Formula	Space group	Functional	Result
RbMnVS4	No. 82	DFT (PBE)	computed E_gap 0.25 eV
Nb5Si2B	Fmmm	DFT (PBE)	volume 15.3 Å³/atom